{"formula": "cubic ordered Zr0.75Ti0.25O2", "sg": "No. 221", "xc": "RPBE", "remark": "doubtful: it includes the strain energy of another functional's geometry", "E_form [eV atom⁻¹]": -3.0}
{"formula": "tetragonal LiAgSnSb2", "sg": "No. 115", "xc": "WC", "E_form [eV atom⁻¹]": -0.1}